{"compound": "AlZnMg2", "space_group": "P1", "method": "r²SCAN", "density of states within about 0.4 eV of the Fermi energy [states/eV per atom]": 0.311, "energy relative to the ordered Amm2 structure [meV/atom]": -2.069}
{"compound": "Ag2P2Se7", "space_group": "C2/m", "method": "WC", "density of states within about 0.4 eV of the Fermi energy [states/eV per atom]": 0.797}
{"compound": "CrV6Ge", "space_group": "R-3", "method": "r²SCAN", "density of states within about 0.4 eV of the Fermi energy [states/eV per atom]": 0.886}
{"compound": "GaAlPt10As2", "space_group": "I4/mmm", "system": "on the lattice of Ni10AlGaAs2", "method": "BEEF-vdW", "density of states within about 0.4 eV of the Fermi energy [states/eV per atom]": 0.132}
{"compound": "Al10WTi", "space_group": "P312", "system": "+1.5% biaxial strain in the (0001) plane, other dimensions held", "method": "r²SCAN", "density of states within about 0.4 eV of the Fermi energy [states/eV per atom]": 0.385, "spin polarization P close to the Fermi level [%]": -20.71}
{"compound": "AuNiCr2", "space_group": "P4/mmm", "system": "+2.4% uniaxial strain along [110]", "method": "PBEsol", "density of states within about 0.4 eV of the Fermi energy [states/eV per atom]": 1.083, "highest spin magnetic moment among all atomic sites [μB]": 2.166, "E(ε) − E(0) [meV/atom]": 6.114, "uniaxial tensile stress (negative in compression) [GPa]": 6.261}
{"compound": "Ag3LaO4", "space_group": "Pm-3n", "method": "MS1", "density of states within about 0.4 eV of the Fermi energy [states/eV per atom]": 0.328}
{"compound": "Ta7Co6", "space_group": "R-3m", "system": "-1% biaxial strain in the (0001) plane", "method": "r²SCAN", "density of states within about 0.4 eV of the Fermi energy [states/eV per atom]": 0.982, "E(ε) − E(0) [meV/atom]": 4.179, "average in-plane stress (tensile positive) [GPa]": -4.694}